ωB97M-V/SMD//B3LYP-D4 predicts that Ge(OSiH$_3$)(SiH$_3$)$_2$-SiH$_3$ + HF$_2$⁻(aq) (Ge–Si cleavage, cluster model of SiGe under native oxide) (plus 3 explicit H2O, etchant conc. 1 M, proceeding associatively) (remark: this method missed its lab check) has a Gibbs energy of the reactant complex relative to the separated reactants (25 °C) of 29.4 kJ/mol, a Gibbs energy of the first transition state relative to the separated reactants (Ge-F forms and 2 H transfers, 25 °C) of 37.5 kJ/mol, a Gibbs energy of the intermediate relative to the separated reactants (adduct, 25 °C) of 34.5 kJ/mol, a Gibbs energy of the second transition state relative to the separated reactants (Ge-F forms, Ge-Si breaks and 2 H transfers, 25 °C) of 145.5 kJ/mol and a Gibbs energy of the product complex relative to the separated reactants (25 °C) of -15.1 kJ/mol.

LC-ωPBE-D3(BJ)/SMD//B3LYP-D4 gives the aqueous oxidation of the Ge-Sn bond of GeH3-SnH3 (a cluster model of GeSn) by peracetic acid (3 further explicit waters, etchant at 1 mol/L, one-step oxidation) (remark: this method missed its lab check) a Gibbs energy of the reactant complex relative to the separated reactants (25 °C) of 20.7 kJ/mol, a Gibbs energy of the transition state relative to the separated reactants (Ge-O forms, Sn-O forms, Ge-Sn breaks and O-O breaks, 25 °C) of 163.6 kJ/mol and a Gibbs energy of the product complex relative to the separated reactants (25 °C) of -348.5 kJ/mol.

ωB97M-V/C-PCM//B3LYP-D4 gives acid hydrolysis of the Si–N bond in the silicon nitride cluster model SiF$_3$-N(SiH$_3$)$_2$ by H$_3$O⁺ in aqueous solution (plus 3 explicit H2O, etchant conc. 1 M, proceeding associatively) (remark: this method missed its lab check) a Gibbs energy of the reactant complex relative to the separated reactants (25 °C) of 45.9 kJ/mol, a Gibbs energy of the first transition state relative to the separated reactants (Si-O forms, 25 °C) of 65.8 kJ/mol, a Gibbs energy of the first intermediate relative to the separated reactants (adduct, 25 °C) of 72.2 kJ/mol, a Gibbs energy of the second intermediate relative to the separated reactants (adduct, 25 °C) of 83.6 kJ/mol, a Gibbs energy of the third transition state relative to the separated reactants (H transfer, 25 °C) of 87.1 kJ/mol and a Gibbs energy of the third intermediate relative to the separated reactants (adduct, 25 °C) of 45.5 kJ/mol.

ωB97M-V/C-PCM//B3LYP-D4 predicts that the HF-aided reaction of Si(NH$_2$)$_3$-NH$_2$ (SiN cluster model) with liquid water to break the Si-N bond (plus 3 explicit H2O, etchant conc. 1 M, proceeding associatively) (remark: this method missed its lab check) has a Gibbs energy of the reactant complex relative to the separated reactants (25 °C) of 14.5 kJ/mol, a Gibbs energy of the first transition state relative to the separated reactants (Si-O forms, 25 °C) of 34.8 kJ/mol, a Gibbs energy of the first intermediate relative to the separated reactants (adduct, 25 °C) of -1.8 kJ/mol, a Gibbs energy of the second intermediate relative to the separated reactants (adduct, 25 °C) of 2.0 kJ/mol, a Gibbs energy of the second transition state relative to the separated reactants (2 H transfers, 25 °C) of 16.7 kJ/mol and a Gibbs energy of the third intermediate relative to the separated reactants (adduct, 25 °C) of -2.6 kJ/mol.

ωB97M-V/SMD//B3LYP-D4 gives H$_3$O⁺-mediated In–O bond hydrolysis in InF$_2$(H$_2$O)–OIn(OH)$_2$(H$_2$O) (In$_2$O$_3$ cluster model) in aqueous solution (3 additional explicit water molecules, 1 M etchant, hydrolysis) (remark: this method missed its lab check; includes the metal's uptake of water; the metal may hold too few waters; forms with a further bridge, which can be much lower, were left out) a Gibbs energy of the reactant complex relative to the separated reactants (25 °C) of -96.5 kJ/mol, a Gibbs energy of the transition state relative to the separated reactants (In-O breaks, 25 °C) of -43.2 kJ/mol and a Gibbs energy of the product complex relative to the separated reactants (25 °C) of -56.5 kJ/mol.

PBE0-D3(BJ)/SMD//B3LYP-D4 predicts that aqueous-phase scission of the indium–oxygen bond in In(OH)F(H$_2$O)-OIn(OH)$_2$(H$_2$O) (a molecular model for In$_2$O$_3$) by the F⁻ ion (with 3 extra explicit water molecules and 1 M etchant, route where the new group first attaches to the metal) (remark: this method missed its lab check; includes the metal's uptake of water; the metal may hold too few waters; forms with a further bridge, which can be much lower, were left out) has a Gibbs energy of the reactant complex relative to the separated reactants (25 °C) of -33.6 kJ/mol, a Gibbs energy of the first transition state relative to the separated reactants (In-F forms, 25 °C) of -6.6 kJ/mol, a Gibbs energy of the intermediate relative to the separated reactants (with the bond whole and a new group other than water on the metal, 25 °C) of -37.9 kJ/mol and a Gibbs energy of the product complex relative to the separated reactants (25 °C) of -12.1 kJ/mol.

ωB97M-V/C-PCM//B3LYP-D4 predicts that the reaction of the H$_2$F$_3$⁻ anion with GeH$_2$(SiH$_3$)–SiH$_3$ (model compound for SiGe) that cleaves the Ge–Si linkage in water (with 3 extra water molecules treated explicitly, 1 mol L⁻¹ etchant, direct pathway involving no adduct) (remark: this method missed its lab check) has a Gibbs energy of the reactant complex relative to the separated reactants (25 °C) of 36.7 kJ/mol, a Gibbs energy of the transition state relative to the separated reactants (Ge-F forms, Ge-Si breaks and 2 H transfers, 25 °C) of 179.9 kJ/mol and a Gibbs energy of the product complex relative to the separated reactants (25 °C) of 27.5 kJ/mol.

LC-ωPBE-D3(BJ)/SMD//B3LYP-D4 predicts that the breaking of the germanium–germanium bond in Ge(GeH$_3$)(SiH$_3$)(OH)-GeH$_3$ (a molecular model of SiGe) by the HF$_2$⁻ ion in water (with 3 extra water molecules treated explicitly, 1 mol L⁻¹ etchant, direct pathway involving no adduct) (remark: this method missed its lab check) has a Gibbs energy of the reactant complex relative to the separated reactants (25 °C) of 25.7 kJ/mol, a Gibbs energy of the first intermediate relative to the separated reactants (with the bond broken and a new group on the center, 25 °C) of 135.2 kJ/mol, a Gibbs energy of the second transition state relative to the separated reactants (Ge-F forms and 3 H transfers, 25 °C) of 163.0 kJ/mol, a Gibbs energy of the second intermediate relative to the separated reactants (with the bond broken and a new group on the center, 25 °C) of 148.8 kJ/mol, a Gibbs energy of the third transition state relative to the separated reactants (2 H transfers, 25 °C) of 155.7 kJ/mol and a Gibbs energy of the product complex relative to the separated reactants (25 °C) of 23.4 kJ/mol.

PBE0-D3(BJ)/SMD//B3LYP-D4 gives Si–C bond cleavage by H$_3$PO$_4$ in the low-k organosilicate cluster model Si(OH)$_3$-CH$_3$ in aqueous solution (3 more waters included explicitly, 1 mol dm⁻³ etchant, proceeds dissociatively) (remark: this method missed its lab check) a Gibbs energy of the reactant complex relative to the separated reactants (25 °C) of 10.2 kJ/mol, a Gibbs energy of the first transition state relative to the separated reactants (Si-C breaks and 2 H transfers, 25 °C) of 158.8 kJ/mol, a Gibbs energy of the intermediate relative to the separated reactants (with the bond broken and nothing in its place, 25 °C) of 135.7 kJ/mol, a Gibbs energy of the second transition state relative to the separated reactants (Si-O forms and 4 H transfers, 25 °C) of 149.7 kJ/mol and a Gibbs energy of the product complex relative to the separated reactants (25 °C) of -70.0 kJ/mol.

LC-ωPBE-D3(BJ)/SMD//B3LYP-D4 predicts that the aqueous cleavage of the Ga-O bond of [Ga(OH)3-OSi(OH)3]⁻ (a cluster model of a silicate of Ga) by H3PO4 (3 further explicit waters, etchant at 1 mol/L, a path on which the metal first binds the new group) (remark: this method missed its lab check; includes the metal's uptake of water; the metal may hold too few waters; forms with a further bridge, which can be much lower, were left out) has a Gibbs energy of the reactant complex relative to the separated reactants (25 °C) of -20.4 kJ/mol, a Gibbs energy of the first transition state relative to the separated reactants (Ga-O forms, 25 °C) of 4.3 kJ/mol, a Gibbs energy of the first intermediate relative to the separated reactants (with the bond whole and a new group other than water on the metal, 25 °C) of -39.2 kJ/mol, a Gibbs energy of the second transition state relative to the separated reactants (H transfer, 25 °C) of -7.9 kJ/mol, a Gibbs energy of the second intermediate relative to the separated reactants (with the bond whole and a new group other than water on the metal, 25 °C) of -9.5 kJ/mol and a Gibbs energy of the product complex relative to the separated reactants (25 °C) of -27.5 kJ/mol.

r2SCAN-D4/SMD//B3LYP-D4 gives the aqueous cleavage of the In-Sb bond of InCl2(H2O)-SbH2 (a cluster model of InSb) by water (3 further explicit waters, in pure water, hydrolysis) (remark: this method missed its lab check; includes the metal's uptake of water; the metal may hold too few waters) a Gibbs energy of the reactant complex relative to the separated reactants (25 °C) of -2.2 kJ/mol, a Gibbs energy of the first transition state relative to the separated reactants (H transfer, 25 °C) of 109.6 kJ/mol, a Gibbs energy of the intermediate relative to the separated reactants (with the bond whole and no new group other than water on the metal, 25 °C) of 67.7 kJ/mol, a Gibbs energy of the second transition state relative to the separated reactants (In-Sb breaks, 25 °C) of 70.4 kJ/mol and a Gibbs energy of the product complex relative to the separated reactants (25 °C) of 65.9 kJ/mol.

ωB97M-V/C-PCM//B3LYP-D4 gives NH$_2$O⁻-induced Si–C bond scission in Si(OSiH$_3$)$_3$–CH$_3$ (low-k OSG cluster model) in aqueous solution (plus 3 explicit H2O, etchant conc. 1 M, proceeding associatively) (remark: this method missed its lab check) a Gibbs energy of the reactant complex relative to the separated reactants (25 °C) of 40.4 kJ/mol, a Gibbs energy of the first transition state relative to the separated reactants (Si-O forms, 25 °C) of 51.9 kJ/mol, a Gibbs energy of the first intermediate relative to the separated reactants (adduct, 25 °C) of 16.8 kJ/mol, a Gibbs energy of the second transition state relative to the separated reactants (Si-O forms, 25 °C) of 72.7 kJ/mol, a Gibbs energy of the second intermediate relative to the separated reactants (adduct, 25 °C) of 55.2 kJ/mol and a Gibbs energy of the third transition state relative to the separated reactants (Si-C breaks and H transfer, 25 °C) of 122.1 kJ/mol.

ωB97M-V/C-PCM//B3LYP-D4 predicts that the aqueous oxidation of the Si-H bond of SiH(SiH3)2-H (a cluster model of silicon) by HOCl (3 further explicit waters, etchant at 1 mol/L, one-step oxidation) (remark: this method missed its lab check) has a Gibbs energy of the reactant complex relative to the separated reactants (25 °C) of 33.1 kJ/mol, a Gibbs energy of the transition state relative to the separated reactants (Si-O forms, H-O forms, Si-H breaks, O-Cl breaks and 2 H transfers, 25 °C) of 152.6 kJ/mol and a Gibbs energy of the product complex relative to the separated reactants (25 °C) of -309.9 kJ/mol.

ωB97M-V/C-PCM//B3LYP-D4 predicts that the aqueous oxidation of the Si-Si bond of Si(OSiH3)(SiH3)2-SiH3 (a cluster model of silicon under its native oxide) by HO2⁻ (3 further explicit waters, etchant at 1 mol/L, multistep oxidation) (remark: this method missed its lab check) has a Gibbs energy of the reactant complex relative to the separated reactants (25 °C) of 27.8 kJ/mol, a Gibbs energy of the first intermediate relative to the separated reactants (with the bond whole, 25 °C) of 8.2 kJ/mol, a Gibbs energy of the second transition state relative to the separated reactants (Si-O forms and Si-O breaks, 25 °C) of 14.6 kJ/mol, a Gibbs energy of the second intermediate relative to the separated reactants (adduct, 25 °C) of -10.1 kJ/mol, a Gibbs energy of the third transition state relative to the separated reactants (Si-O forms, Si-Si breaks and O-O breaks, 25 °C) of 11.5 kJ/mol and a Gibbs energy of the product complex relative to the separated reactants (25 °C) of -528.6 kJ/mol.

ωB97M-V/SMD//B3LYP-D4 predicts that the aqueous cleavage of the Si-O bond of Si(OH)3-OSiH3 (a cluster model of SiO2) by water (4 further explicit waters, in pure water, associative path) (remark: this method missed its lab check) has a Gibbs energy of the reactant complex relative to the separated reactants (25 °C) of 12.2 kJ/mol, a Gibbs energy of the first transition state relative to the separated reactants (Si-O forms and 2 H transfers, 25 °C) of 85.3 kJ/mol, a Gibbs energy of the first intermediate relative to the separated reactants (adduct, 25 °C) of 82.6 kJ/mol, a Gibbs energy of the second intermediate relative to the separated reactants (adduct, 25 °C) of 74.8 kJ/mol and a Gibbs energy of the product complex relative to the separated reactants (25 °C) of 27.1 kJ/mol.

PBE0-D3(BJ)/SMD//B3LYP-D4 predicts that aqueous-phase scission of the silicon–oxygen bond in Si(OSiH$_3$)F$_2$-OSiH$_3$ (a molecular model for SiO$_2$) by the F⁻ ion (plus 3 explicit H2O, etchant conc. 1 M, proceeding associatively) (remark: this method missed its lab check) has a Gibbs energy of the reactant complex relative to the separated reactants (25 °C) of 26.1 kJ/mol, a Gibbs energy of the first intermediate relative to the separated reactants (adduct, 25 °C) of -0.2 kJ/mol, a Gibbs energy of the second transition state relative to the separated reactants (Si-O forms, 25 °C) of 25.8 kJ/mol, a Gibbs energy of the second intermediate relative to the separated reactants (adduct, 25 °C) of 20.3 kJ/mol, a Gibbs energy of the third transition state relative to the separated reactants (3 H transfers, 25 °C) of 52.9 kJ/mol and a Gibbs energy of the third intermediate relative to the separated reactants (adduct, 25 °C) of 41.7 kJ/mol.

ωB97M-V/SMD//B3LYP-D4 gives attack by HF$_2$⁻(aq) on the SiON model cluster Si(OSiH$_3$)(NH$_2$)$_2$-NHSiH$_3$ with rupture of the Si–N bond (plus 3 explicit H2O, etchant conc. 1 M, proceeding associatively) (remark: this method missed its lab check) a Gibbs energy of the reactant complex relative to the separated reactants (25 °C) of 31.0 kJ/mol, a Gibbs energy of the first transition state relative to the separated reactants (Si-F forms, 25 °C) of 42.5 kJ/mol, a Gibbs energy of the first intermediate relative to the separated reactants (adduct, 25 °C) of -35.0 kJ/mol, a Gibbs energy of the second intermediate relative to the separated reactants (adduct, 25 °C) of 51.9 kJ/mol, a Gibbs energy of the third intermediate relative to the separated reactants (adduct, 25 °C) of 7.6 kJ/mol and a Gibbs energy of the fourth transition state relative to the separated reactants (Si-N breaks, 25 °C) of 25.6 kJ/mol.

ωB97M-V/SMD//B3LYP-D4 gives the aqueous oxidation of the Ge-Si bond of Ge(SiH3)(OH)2-SiH3 (a cluster model of SiGe) by Cl2 (3 further explicit waters, etchant at 1 mol/L, one-step oxidation) (remark: this method missed its lab check) a Gibbs energy of the reactant complex relative to the separated reactants (25 °C) of 17.4 kJ/mol, a Gibbs energy of the transition state relative to the separated reactants (Ge-Cl forms, Si-Cl forms, Ge-Si breaks and Cl-Cl breaks, 25 °C) of 81.1 kJ/mol and a Gibbs energy of the product complex relative to the separated reactants (25 °C) of -356.8 kJ/mol.

LC-ωPBE-D3(BJ)/SMD//B3LYP-D4 gives the wet-etch step in which NH$_3$ in water breaks the Hf-O bond of the HfO$_2$ cluster model Hf(OH)$_3$-OHf(OH)$_3$ (with 3 extra explicit water molecules and 1 M etchant, route where the new group first attaches to the metal) (remark: this method missed its lab check; includes the metal's uptake of water; the metal may hold too few waters; forms with a further bridge, which can be much lower, were left out) a Gibbs energy of the reactant complex relative to the separated reactants (25 °C) of -76.3 kJ/mol, a Gibbs energy of the first transition state relative to the separated reactants (Hf-N forms, 25 °C) of -56.3 kJ/mol, a Gibbs energy of the intermediate relative to the separated reactants (with the bond whole and a new group other than water on the metal, 25 °C) of -113.2 kJ/mol, a Gibbs energy of the second transition state relative to the separated reactants (Hf-O breaks, 25 °C) of -45.2 kJ/mol and a Gibbs energy of the product complex relative to the separated reactants (25 °C) of -57.9 kJ/mol.

PBE0-D3(BJ)/SMD//B3LYP-D4 predicts that the aqueous cleavage of the Ge-H bond of GeH(GeH3)2-H (a cluster model of germanium) by HF with HCl (3 additional explicit water molecules, 1 M preassociated etchant, direct pathway without adduct formation) (remark: this method missed its lab check) has a Gibbs energy of the reactant complex relative to the separated reactants (25 °C) of 30.7 kJ/mol, a Gibbs energy of the transition state relative to the separated reactants (Ge-F forms, Ge-H breaks and 3 H transfers, 25 °C) of 118.0 kJ/mol and a Gibbs energy of the product complex relative to the separated reactants (25 °C) of 27.6 kJ/mol.

ωB97M-V/SMD//B3LYP-D4 predicts that the aqueous cleavage of the Si-N bond of Si(NH2)2(OH)-NHSiH3 (a cluster model of silicon nitride) by water (helped by ethylenediamine) (3 further explicit waters, etchant at 1 mol/L, associative path) (remark: this method missed its lab check) has a Gibbs energy of the reactant complex relative to the separated reactants (25 °C) of 16.8 kJ/mol, a Gibbs energy of the first transition state relative to the separated reactants (Si-O forms and H transfer, 25 °C) of 53.8 kJ/mol, a Gibbs energy of the first intermediate relative to the separated reactants (adduct, 25 °C) of 43.8 kJ/mol, a Gibbs energy of the second transition state relative to the separated reactants (H transfer, 25 °C) of 65.7 kJ/mol, a Gibbs energy of the second intermediate relative to the separated reactants (adduct, 25 °C) of 1.0 kJ/mol and a Gibbs energy of the third transition state relative to the separated reactants (2 H transfers, 25 °C) of 53.6 kJ/mol.

ωB97M-V/SMD//B3LYP-D4 predicts that the breaking of the Si-N bond by HF$_2$⁻(aq) in SiN_x modeled as the cluster Si(NHSiH$_3$)(NH$_2$)$_2$-NH$_2$ (plus 3 explicit H2O, etchant conc. 1 M, proceeding associatively) (remark: this method missed its lab check) has a Gibbs energy of the reactant complex relative to the separated reactants (25 °C) of 18.3 kJ/mol, a Gibbs energy of the first transition state relative to the separated reactants (Si-F forms, 25 °C) of 27.4 kJ/mol, a Gibbs energy of the intermediate relative to the separated reactants (adduct, 25 °C) of -25.0 kJ/mol, a Gibbs energy of the second transition state relative to the separated reactants (Si-N breaks, 25 °C) of -16.9 kJ/mol and a Gibbs energy of the product complex relative to the separated reactants (25 °C) of -33.9 kJ/mol.

ωB97M-V/C-PCM//B3LYP-D4 predicts that the aqueous cleavage of the Si-O bond of Si(OH)2-O in the ring Si(OH)2O(Si(OH)2O)2 (a cluster model of strained SiO2) by OH⁻ (plus 3 explicit H2O, etchant conc. 1 M, proceeding associatively) (remark: this method missed its lab check) has a Gibbs energy of the reactant complex relative to the separated reactants (25 °C) of -42.8 kJ/mol, a Gibbs energy of the first transition state relative to the separated reactants (Si-O forms and 2 H transfers, 25 °C) of 18.4 kJ/mol, a Gibbs energy of the intermediate relative to the separated reactants (adduct, 25 °C) of -23.1 kJ/mol, a Gibbs energy of the second transition state relative to the separated reactants (Si-O breaks, 25 °C) of 3.2 kJ/mol and a Gibbs energy of the product complex relative to the separated reactants (25 °C) of -33.9 kJ/mol.

ωB97M-V/C-PCM//B3LYP-D4 gives the cleavage of the Si–N bond of the silicon nitride cluster model Si(NH$_2$)F$_2$-NHSiH$_3$ by H$_3$PO$_4$ in aqueous solution (plus 3 explicit H2O, etchant conc. 1 M, proceeding associatively) (remark: this method missed its lab check) a Gibbs energy of the reactant complex relative to the separated reactants (25 °C) of 26.1 kJ/mol, a Gibbs energy of the first intermediate relative to the separated reactants (adduct, 25 °C) of -30.2 kJ/mol, a Gibbs energy of the second transition state relative to the separated reactants (Si-O forms, 25 °C) of -0.4 kJ/mol, a Gibbs energy of the second intermediate relative to the separated reactants (adduct, 25 °C) of -16.8 kJ/mol, a Gibbs energy of the third intermediate relative to the separated reactants (adduct, 25 °C) of -38.7 kJ/mol and a Gibbs energy of the fourth intermediate relative to the separated reactants (adduct, 25 °C) of -68.1 kJ/mol.

PBE0-D3(BJ)/SMD//B3LYP-D4 gives H$_2$O$_2$-mediated oxidation of the Ge–Ge bond of GeH(SiH$_3$)$_2$-GeH$_3$ (a molecular model of SiGe) in water (3 additional explicit water molecules, 1 M etchant, single-step oxidation) (remark: this method missed its lab check) a Gibbs energy of the reactant complex relative to the separated reactants (25 °C) of 28.5 kJ/mol, a Gibbs energy of the transition state relative to the separated reactants (2 Ge-O bonds form, Ge-Ge breaks, O-O breaks and 4 H transfers, 25 °C) of 159.3 kJ/mol and a Gibbs energy of the product complex relative to the separated reactants (25 °C) of -302.4 kJ/mol.

LC-ωPBE-D3(BJ)/SMD//B3LYP-D4 predicts that the aqueous cleavage of the Si-H bond of Si(OH)2F-H by water (3 further explicit waters, in pure water, associative path) (remark: this method missed its lab check) has a Gibbs energy of the reactant complex relative to the separated reactants (25 °C) of 11.1 kJ/mol, a Gibbs energy of the first transition state relative to the separated reactants (Si-O forms and 2 H transfers, 25 °C) of 64.2 kJ/mol, a Gibbs energy of the intermediate relative to the separated reactants (adduct, 25 °C) of 60.0 kJ/mol, a Gibbs energy of the second transition state relative to the separated reactants (Si-H breaks and H transfer, 25 °C) of 86.0 kJ/mol and a Gibbs energy of the product complex relative to the separated reactants (25 °C) of -65.0 kJ/mol.

ωB97M-V/C-PCM//B3LYP-D4 predicts that the aqueous cleavage of the Ti-N bond of Ti(OH)3-NHTi(OH)3 (a cluster model of the oxidised surface of a nitride of Ti) by two HF (explicit solvation by 3 extra waters, 1 molar etchant in preassociated form, bond from metal to entering group formed first) (remark: this method missed its lab check; includes the metal's uptake of water; the metal may hold too few waters; forms with a further bridge, which can be much lower, were left out) has a Gibbs energy of the reactant complex relative to the separated reactants (25 °C) of -36.8 kJ/mol, a Gibbs energy of the first transition state relative to the separated reactants (Ti-F forms and H transfer, 25 °C) of -39.3 kJ/mol, a Gibbs energy of the first intermediate relative to the separated reactants (with the bond whole and a new group other than water on the metal, 25 °C) of -72.8 kJ/mol, a Gibbs energy of the second transition state relative to the separated reactants (Ti-F forms, 25 °C) of -64.9 kJ/mol, a Gibbs energy of the second intermediate relative to the separated reactants (with the bond whole and a new group other than water on the metal, 25 °C) of -106.5 kJ/mol and a Gibbs energy of the product complex relative to the separated reactants (25 °C) of -140.0 kJ/mol.

PBE0-D3(BJ)/SMD//B3LYP-D4 predicts that the aqueous cleavage of the Si-N bond of Si(NH2)(OH)2-N(SiH3)2 (a cluster model of silicon nitride) by HF with H3O⁺ (3 further explicit waters, etchant at 1 mol/L, its parts already together, associative path) (remark: this method missed its lab check) has a Gibbs energy of the reactant complex relative to the separated reactants (25 °C) of -19.3 kJ/mol, a Gibbs energy of the first transition state relative to the separated reactants (Si-F forms and H transfer, 25 °C) of -1.2 kJ/mol, a Gibbs energy of the first intermediate relative to the separated reactants (adduct, 25 °C) of -38.6 kJ/mol, a Gibbs energy of the second transition state relative to the separated reactants (H transfer, 25 °C) of -15.0 kJ/mol, a Gibbs energy of the second intermediate relative to the separated reactants (adduct, 25 °C) of -43.1 kJ/mol and a Gibbs energy of the third transition state relative to the separated reactants (Si-N breaks, 25 °C) of -28.7 kJ/mol.

ωB97M-V/SMD//B3LYP-D4 gives the aqueous cleavage of the Si-N bond of SiF2-NH in the ring SiF2NH(SiH2NH)2 (a cluster model of silicon nitride) by F⁻ (3 further explicit waters, etchant at 1 mol/L, associative path) (remark: this method missed its lab check) a Gibbs energy of the reactant complex relative to the separated reactants (25 °C) of 27.7 kJ/mol, a Gibbs energy of the first transition state relative to the separated reactants (Si-O forms and H transfer, 25 °C) of 71.8 kJ/mol, a Gibbs energy of the first intermediate relative to the separated reactants (adduct, 25 °C) of 32.1 kJ/mol, a Gibbs energy of the second transition state relative to the separated reactants (2 H transfers, 25 °C) of 57.6 kJ/mol, a Gibbs energy of the second intermediate relative to the separated reactants (adduct, 25 °C) of 7.5 kJ/mol and a Gibbs energy of the third transition state relative to the separated reactants (Si-F forms, 25 °C) of 47.6 kJ/mol.

LC-ωPBE-D3(BJ)/SMD//B3LYP-D4 gives the aqueous cleavage of the P-O bond of PO(OH)2-OPO(OH)2 (a cluster model of phosphosilicate glass) by water (helped by H3PO4) (with 3 extra water molecules treated explicitly, 1 mol L⁻¹ etchant, direct pathway involving no adduct) (remark: this method missed its lab check) a Gibbs energy of the reactant complex relative to the separated reactants (25 °C) of -45.2 kJ/mol, a Gibbs energy of the transition state relative to the separated reactants (P-O forms, P-O breaks and 2 H transfers, 25 °C) of 82.1 kJ/mol and a Gibbs energy of the product complex relative to the separated reactants (25 °C) of -68.8 kJ/mol.

LC-ωPBE-D3(BJ)/SMD//B3LYP-D4 gives the aqueous cleavage of the In-Sb bond of InCl2(H2O)-SbH2 (a cluster model of InSb) by acid hydrolysis with H3O⁺ (3 further explicit waters, etchant at 1 mol/L, hydrolysis) (remark: this method missed its lab check; includes the metal's uptake of water; the metal may hold too few waters) a Gibbs energy of the reactant complex relative to the separated reactants (25 °C) of 30.1 kJ/mol, a Gibbs energy of the first transition state relative to the separated reactants (2 H transfers, 25 °C) of 90.2 kJ/mol, a Gibbs energy of the intermediate relative to the separated reactants (with the bond whole and no new group other than water on the metal, 25 °C) of 33.3 kJ/mol and a Gibbs energy of the product complex relative to the separated reactants (25 °C) of 33.3 kJ/mol.

LC-ωPBE-D3(BJ)/SMD//B3LYP-D4 gives the aqueous oxidation of the Si-H bond of Si(GeH3)(OH)2-H (a cluster model of SiGe) by H2O2 (3 further explicit waters, etchant at 1 mol/L, multistep oxidation) (remark: this method missed its lab check) a Gibbs energy of the reactant complex relative to the separated reactants (25 °C) of 20.8 kJ/mol, a Gibbs energy of the intermediate relative to the separated reactants (adduct, 25 °C) of 84.4 kJ/mol, a Gibbs energy of the second transition state relative to the separated reactants (H-O forms, Si-H breaks, O-O breaks and H transfer, 25 °C) of 142.4 kJ/mol and a Gibbs energy of the product complex relative to the separated reactants (25 °C) of -436.2 kJ/mol.